* reaction of adsorbed MoCl5 with adsorbed H to give adsorbed MoCl4 and adsorbed HCl on Mo(321) pre-covered with 10.8 H atoms per nm², surface cell area 1.11 nm²: rev-vdW-DF2 (remark: this method missed its lab check on clean surfaces' barriers; the layer rearranges into a higher form than its reference, and a lower one may exist; it may split as it lands; only an estimate, as no saddle converged) E_a relative to separately adsorbed reactants 1.61 eV
* low-density amorphous structure of InGaZnO4 at 5.24 grams per cubic centimetre, In atom (neighbours O at 2.11, 2.12, 2.14, 2.19, 2.24 and 2.36 Å; nearest metal Ga at 3.00 Å; 5.23 Å from the defect) at an O vacancy (charge +1; the missing O was bonded to 1 In and 2 Zn; nearest metals Zn at 1.7 Å, In at 2.2 Å, Zn at 2.3 Å, Zn at 3.7 Å and In at 4.0 Å): r2SCAN (remark: a learned potential made the glass; this form is never the stable one in HSE06) s-orbital spin population in the atom's PAW sphere 0.004 electrons, p-orbital spin population in the atom's PAW sphere 0.003 electrons, d-orbital spin population in the atom's PAW sphere 0.002 electrons
* HfO2 in the amorphous state, reaction Hf-O + H2O → Hf-OH + H-O of one molecule with one Hf-O bond, attack on the Hf of one HfO7 unit, at a 1.92 Å bond selected for a low-lying TS and product, leaving O shared by 2 Hf at an angle of 113°: r²SCAN+rVV10 (remark: this method missed its lab check on reaction energies; a learned potential made the glass; other bonds change too; the search is unsure in glasses with a metal; the attacked bond doesn't fully break) Gibbs free energy of reaction at 25 °C with each gas at 1 bar -0.85 eV, Gibbs free energy of reaction at 400 °C with each gas at 1 bar -0.22 eV, Gibbs free energy of reaction at 900 °C with each gas at 1 bar 0.57 eV
* OH-functionalized amorphous SiO2 (4.1 groups/nm²), reaction O-H* + Si2H6 → O-SiH2(SiH3)* + H2 (first ligand exchange), 1.45 nm² supercell: HSE06-D3(BJ)//r²SCAN+rVV10 (remark: r2SCAN+rVV10 missed its lab check on barriers; one patch of a glass that a learned potential made) transition-state energy above the adsorbed reactants 1.68 eV, transition state energy E_TS referenced to the non-interacting reactants 1.01 eV, reverse barrier height measured from the adsorbed product state 2.09 eV, effective barrier with desorption included (largest climb from any state to a later one along the reaction path) 1.68 eV
* amorphous In-Ga-Zn oxide (In:Ga:Zn = 2:1:2), In atom (bonded to 5 O; 3.48 Å from the defect) at an O vacancy holding two H (charge 0; as two H on metals; the missing O was bonded to 1 In, 1 Ga and 2 Zn; nearest metals Zn at 2.0 Å, Zn at 2.0 Å, Ga at 2.5 Å, In at 2.8 Å and Zn at 3.1 Å): LAK on r²SCAN geometries (remark: such values missed their lab check, which had only other elements; a learned potential made the glass; includes a lasting rearrangement of the glass) QCC C_Q for In-115 180 MHz
* polar Pca2₁ phase of ZrO2 with 3.12 cat.% Ba and compensating vacancies on 1.56% of O sites, biaxially strained (+2%) (111) film, one Zr31BaO63 special quasi-random supercell, monodomain state, direction 1 the long axis and direction 3 the polar axis, with P measured from fluorite: r2SCAN (remark: not checked against measurements) piezoelectric coefficient e33 -1.50 C m⁻², piezoelectric coefficient e31 -2.96 C m⁻², piezoelectric coefficient e32 -2.29 C m⁻², piezoelectric coefficient e15 -0.55 C m⁻², piezoelectric coefficient e24 0.57 C m⁻²
* wurtzite ZnO (P63mc), Cu on Zn's site, charge +1, spin 1, about C1 symmetry, nucleus: Cu with 4 O at 1.88 to 1.91 Å, part of the defect and with the most spin: HSE06 (remark: not checked against measurements; the sign means little, as η is near 1) e²Qq/h for ⁶³Cu -55.5 MHz, η_Q 0.97
* pristine W(110), tricarbonyl(cycloheptatriene)molybdenum adsorbed on a full inhibitor layer of trimethoxy(propyl)silane (bound by Si(nPr)(OMe)3 → SiC5H13O2* + CH2O* + ½ H2; 2.0 per nm²), less one molecule per cell,, 1.48 nm² supercell, gas pressure 10 Pa: transition-state theory on rev-vdW-DF2//r²SCAN+rVV10 (remark: not checked against measurements; the adsorbed molecule has taken so much charge that it has all but reacted; the reference layer relaxed to a lower form; with estimated vibrations) log10 of the equilibrium fractional coverage of the molecular (non-dissociated) precursor state at 250 °C, ignoring its reactions 0.0
* tetragonal (P42/nmc) Hf0.5Zr0.5O2 with Ce on 37.5% of the cation sites, stress-free, one quasi-random Ce12Hf10Zr10O64 cell: HSE06 (remark: the same calculation in r2SCAN+rVV10 missed its lab check; the tetragonal cell is distorted, and is tetragonal only on average) average low-frequency dielectric constant at constant strain 33.5, smallest principal value of ε_r^S (static) 25.0, intermediate principal static dielectric constant at constant strain 36.7, largest principal static dielectric constant at fixed strain 38.7
* wurtzite GaN (No. 186), gallium on the nitrogen site, charge +3, spin 1/2, about Cs symmetry, nucleus: Ga with 3 N at 1.88 to 1.93 Å and 1 Ga at 2.38 Å, 2.38 Å from the atom with the most spin: HSE06 (remark: this charge is never the stable one; the isotropic part lacks core polarization) A_iso(⁶⁹Ga) 104 MHz, dipolar hyperfine coupling T(⁶⁹Ga) (A∥ = A_iso + 2T) 45.6 MHz
* amorphous Ga2O3, O atom (of a hydroxyl; neighbours Ga at 1.95 Å (which has 5 O), Ga at 1.96 Å (5 O); H at 0.975 Å; 0.98 Å from the defect) at interstitial H (charge +1; as a hydroxyl; nearest metals Ga at 2.3 Å, Ga at 2.4 Å, Ga at 2.5 Å, Ga at 2.7 Å and Ga at 3.1 Å), 1 eV broadening, energy scale calibrated to ZnO's measured peak: r²SCAN with half a core hole (remark: such values missed their lab check; a learned potential made the glass) O K-edge absorption onset at a cross section of 0.25 Mb 534.42 eV, center of gravity of the O K-edge absorption from 528 to 548 eV 540.61 eV, energy position of peak 1 of 3 in the O K-edge X-ray absorption near-edge structure 536.0 eV, energy position of oxygen K-edge XANES peak 2 of 3 540.1 eV, E_peak (O K-edge absorption, peak 3 of 3) 543.4 eV
* polar orthorhombic (Pca21) HfO2 with Sc on 6.25% of the cation sites and Nb on 6.25% of the cation sites, zero stress, single Hf28Sc2Nb2O64 SQS, homogeneous polarization switching via Pbcm, O ions crossing the cation planes: HSE06 on r²SCAN+rVV10 geometries (remark: not checked against measurements) ΔE_sw (switching barrier) 186.0 meV per formula unit
* layer of adsorbed CH on N-terminated ε-TaN(10-11), surface cell area 1.12 nm²: rev-vdW-DF2 (remark: not checked against measurements) mean reaction energy per adsorbate for forming the adlayer from CH4(g) and H2(g), at 0.9 nm⁻² 0.24 eV, mean reaction energy per adsorbate for forming the adlayer from CH4(g) and H2(g), at 3.6 nm⁻² 0.26 eV, mean reaction energy per adsorbate for forming the adlayer from CH4(g) and H2(g), at 4.5 nm⁻² 0.66 eV, mean reaction energy per adsorbate for forming the adlayer from CH4(g) and H2(g), at 5.4 nm⁻² 0.97 eV, mean reaction energy per adsorbate for forming the adlayer from CH4(g) and H2(g), at 7.1 nm⁻² 1.34 eV, mean reaction energy per adsorbate for forming the adlayer from CH4(g) and H2(g), at 8.9 nm⁻² 1.58 eV
* amorphous Ga-Zn oxide (Ga:Zn = 1:5), Zn atom (bonded to 5 O; 3.73 Å from the defect) at an O vacancy (charge 0; the missing O was bonded to 1 Ga and 2 Zn; nearest metals Ga at 1.6 Å, Zn at 1.7 Å, Zn at 2.4 Å, Zn at 2.8 Å and Zn at 2.8 Å): LAK on r²SCAN geometries (remark: such values missed their lab check; a learned potential made the glass) zinc-67 quadrupolar coupling C_Q 19.4 MHz
* CH3N* dissociation to CH2N* + H* over the hexagonal MoSi2(10-11) surface with Si termination: harmonic transition-state theory on RPBE//rev-vdW-DF2 log10 k_f(200 °C) in s⁻¹ 4.3, log10 k_f(300 °C) in s⁻¹ 5.8, log10 k_f(400 °C) in s⁻¹ 6.8, lg(k_rev/s⁻¹) at 300 °C, site-normalised, unit coverages 10.0
* second transition state for Ta–O bond cleavage by aqueous F⁻ in the Ta2O5 cluster model TaO(OH)2-OTaO(OH)2, 3 further explicit waters, etchant at 1 mol/L, a path on which the metal first binds the new group; at this point: Ta-O breaks: ωB97M-V/SMD//B3LYP-D4 Ta(central)–O(leaving) Wiberg index 0.04, IAO-derived charge of the tantalum center 1.98 e, IAO charge on the leaving O -0.84 e
* W on Se's site in free-standing monolayer 2H-WSe2: HSE06 (remark: not checked against measurements) formation energy when neutral (from bcc W and solid Se) 6.44 eV, E_f (q = 0, W-rich) 5.47 eV, E_f (q = 0, Se-rich) 8.38 eV
* C (No. 227), Sc replacing C at the coherent twin interface with (111) twin plane, charge state -1: HSE06 on r²SCAN geometries (remark: not checked against measurements) segregation energy at the site closest to the fault plane (negative = bound) -0.183 eV, segregation energy at the lowest-energy site near the fault (negative = bound) -0.784 eV
* interstitial C in a stack of monoclinic HfO2(010) between TiN(001) electrodes, 2.1 Å from the electrode's outer plane at interface 1, 9.4×10¹³ per cm²: r2SCAN (remark: one site in one model; the defect moves or rebonds away from this site; includes another atom's leaving its site; includes a wider rearrangement of the stack; only its sign was checked against measurements) ΔΦ_B,n (> 0 when the effective work function increases) 0.91 eV
* wurtzite AlN, platinum interstitial, Δμ_i = 0 for all elements, relative to the elemental phases: rev-vdW-DF2 with HSE06 band edges (remark: a lower state may be missing; not checked against measurements) formation energy with the Fermi level at midgap 7.70 eV, stable charge state q at midgap E_F 0.00 e
* monoclinic (P21/c) ZrO2 with Ga on 12.5% of cation sites and F on 6.25% of anion sites, unstressed, disorder represented by a single Zr28Ga4O60F4 quasirandom cell: r²SCAN+rVV10 density 5.770 g cm⁻³, effective polar phonon frequency ω_eff 342 1/cm
* bare RuAl(110), Si atom (in C2H7NSi; bonded to H and N, and to 2 Ru and Al of the surface) of reacted SiH3(NMe2) (split into C2H7NSi (on Al and Ru) and 2 × H (on Ru)), coverage 1.00 per nm²: r²SCAN ΔSCF on r²SCAN+rVV10 geometries (remark: not checked against measurements; other products may be lower) core-level Si 2p3/2 binding-energy shift (relative to Si bonded to 3 H and N in gaseous SiH3(NMe2), after adding the adsorbate-free surface's work function) -2.72 eV, initial-state part of the Si 2p3/2 shift (relative to Si bonded to 3 H and N in gaseous SiH3(NMe2), after adding the adsorbate-free surface's work function) 0.74 eV, final-state (screening) part of the Si 2p3/2 shift (relative to Si bonded to 3 H and N in gaseous SiH3(NMe2), after adding the adsorbate-free surface's work function) -3.46 eV
* one F atom replacing one O atom in amorphous In-Ga-Zn oxide (In:Ga:Zn atomic ratio 3:2:1), 3-fold O site, pre-defect distances 1.85/1.88 Å to Ga and 2.20 Å to In: r2SCAN (remark: a learned potential made the glass; not checked against measurements; one site in one model) O vacancy filling energy relative to ½F2 (q = 0 empty, q = +1 filled, E_F at the CBM, negative if exothermic) -5.04 eV, O vacancy filling energy relative to ½F2 (q = +2 empty, q = +1 filled, E_F at the CBM, negative if exothermic) -3.91 eV
* β-Si3N4 (P63/m), interstitial Si, charge +3, spin 1/2, about Cs symmetry, nucleus: Si with 4 N at 1.64 to 1.81 Å and 2 Si at 2.44 to 2.46 Å, part of the defect, 2.46 Å from the atom with the most spin: DD-PBE0 on HSE06 geometries local spin population from Voronoi analysis 0.004 electrons
* NiSi(010) (clean surface, Pnma indexing, b = shortest axis), surface Ni atom (bonded to H and 4 Si, and to Si of the adsorbate; 0.2 Å above the adsorbate-free surface's top heavy atom) beside intact adsorbed SiH4, adsorbed at a surface density of 0.89 × 10¹⁴ per cm²: PBEsol ΔSCF on r²SCAN+rVV10 geometries (remark: its lab check passed, but had no case like this; the thin slab distorts; the surface is metastable, as it has a lower form; its calibration, in a metal, may not carry over; at best metastable, as a reacted form is lower) binding energy E_b of the nickel 2p3/2 level with respect to the Fermi energy after calibration to one experimental line 853.36 eV
* interface between Si4O5N2 and Si(001), Si dangling bond (backed by three Si, a model of the Pb1 centre) with added O near the interface, z = 1.1 Å into Si, with z = 0 at interface 2: HISS (remark: one site in one model; shallow levels aren't counted; a lower structure may be missing; the passivant also bonds to other atoms; a nearby site is lower; a lower state of another sort isn't counted; includes a wider rearrangement of the stack) thermodynamically stable charge state with the Fermi level at the Si valence band maximum 1 e, thermodynamically stable charge state for E_F at the Si CBM -1 e
* CoSi2 (Fm-3m), fluorite-type structure, in tension along [210], other stresses relaxed: r2SCAN (remark: past the first instability in r2SCAN) lowest phonon frequency at 12.5% tensile strain (small-supercell wavevectors, translational modes excluded, negative if imaginary) -1.29 THz, lowest phonon frequency at 20% tensile strain (small-supercell wavevectors, translational modes excluded, negative if imaginary) -2.24 THz, lowest phonon frequency at 30% tensile strain (small-supercell wavevectors, translational modes excluded, negative if imaginary) -3.41 THz
* otherwise clean 2×1-reconstructed Si(001) under an in-plane strain of −1.5%, reaction SiH2* → SiH* + H* (decomposition of an adsorbed fragment; the group's H moves to a surface Si atom that is two bonds from its site) bridging the two atoms of one dimer (Si and Si), 2.29 nm² surface cell: transition-state theory on HSE06-D3(BJ)//r²SCAN+rVV10 (remark: r2SCAN+rVV10 missed its lab check on barriers; the path was followed in a higher electronic state) log10 of the rate constant in s⁻¹ at 400 °C 4.6, log10 of the rate constant in s⁻¹ at 600 °C 6.5, log10 of the rate constant in s⁻¹ at 800 °C 7.7, log10 of the rate constant in s⁻¹ at 1000 °C 8.6
* amorphous In-Ga oxide (In:Ga = 3:1), O atom (neighbours In at 2.11 Å (which has 5 O), In at 2.11 Å (6 O), In at 2.22 Å (6 O)), defect-free, quenched sample 4, 1 eV broadening, energy scale calibrated to ZnO's measured peak: LAK with a full core hole on r²SCAN geometries (remark: such values missed their lab check; a learned potential made the glass) O K-edge absorption onset at a cross section of 0.25 Mb 531.25 eV, center of gravity of the O K-edge absorption from 528 to 548 eV 537.69 eV, energy position of peak 1 of 2 in the O K-edge X-ray absorption near-edge structure 533.3 eV, energy position of oxygen K-edge XANES peak 2 of 2 538.9 eV
* GaSb (No. 216), intrinsic stacking fault (ISF) on (111), at an electron carrier density n_e of 10×10^20 cm^-3: LDA on r²SCAN geometries (remark: not checked against measurements) fault energy per unit area 36.5 mJ/m²
* rock salt Al0.67Sc0.33N with Ca on 12.5% of the cation sites and compensating vacancies on 4.17% of the N sites, stress-free, one quasi-random Al26Sc16Ca6N46 cell: r²SCAN+rVV10 mean net Bader charge of Al 2.50 e, mean net Bader charge of Sc 1.88 e, mean net Bader charge of Ca 1.40 e, mean net Bader charge of N -2.25 e
* a-Al2O3 with 7.2 F/nm², ligand transfer F* + AlCl(CH3)2 → Cl* + AlF(CH3)2, which hands Cl to a top Al atom (originally bonded to 2 O and 2 F), 1.11 nm² surface cell: r²SCAN+rVV10 (remark: this method missed its lab check on barriers; a higher saddle may lie on the way; one patch of a glass that a learned potential made; the surface is metastable, as it has a lower form) ΔE‡ relative to the adsorbed state 0.80 eV, apparent activation barrier relative to the separated reactants -1.18 eV, activation energy of the reverse reaction, measured from the adsorbed products 0.07 eV, overall activation energy with desorption included, taken as the largest climb from any state to a later one 2.00 eV